compound	case	method	remark	energy of the transition state relative to the gas-phase reactant [eV]
H₂* → 2 H* over dmpd-covered Ru(101̄5) at a dmpd density of 1.8 nm⁻²	1.69 nm² cell, dmpd: 2,4-dimethylpentadienyl	r2SCAN+rVV10//rev-vdW-DF2	the same calculation in rev-vdW-DF2 missed its lab check on clean surfaces' barriers; any barrier to entering the layer is left out; the top lies below the separated reactants or products	-0.72
the reaction HCOOH* → COOH* + H* on Mo(321) precovered with 7.2 Cl per nm²	1.11 nm² cell	RPBE//rev-vdW-DF2	the barrier may be too high, as the path starts above the reactants' lowest state; any barrier to entering the layer is left out	0.67
the reaction HCOOH* → COOH* + H* on Rh(211) precovered with 9.4 CO per nm²	1.07 nm² cell	optB88-vdW//rev-vdW-DF2	the same calculation in rev-vdW-DF2 missed its lab check on clean surfaces' barriers; the barrier may be too high, as the path starts above the reactants' lowest state; any barrier to entering the layer is left out	0.28
the reaction Ir(EtCp)(cod)* → Ir(EtCp)* + cod* on Ir(211) precovered with 7.7 NH per nm²	1.82 nm² cell, cod: 1,5-cyclooctadiene	optB88-vdW//rev-vdW-DF2	the same calculation in rev-vdW-DF2 missed its lab check on clean surfaces' barriers; the path may rise further; only an estimate, as no saddle converged	0.91
dissociation of adsorbed MoI₄ into adsorbed MoI₃ and I on H-covered, Si-terminated tetragonal MoSi₂(112) (7.3 H nm⁻²)	supercell area of 1.24 nm²	optB88-vdW//rev-vdW-DF2	the same calculation in rev-vdW-DF2 missed its lab check on clean surfaces' barriers; the surface itself rearranges; the layer rearranges into a higher form than its reference, and a lower one may exist	-1.88
dissociation of adsorbed AlI₃ into adsorbed AlI₂ and I on the Ti-covered, Al-terminated Al₃Ti(110) surface (17.9 Ti nm⁻²)	supercell area of 1.4 nm²	optB88-vdW//rev-vdW-DF2	the same calculation in rev-vdW-DF2 missed its lab check on clean surfaces' barriers; the surface itself rearranges; the program warned about an electronic state; the saddle is mainly another motion than the bond's breaking; further bonds break past the saddle	-4.38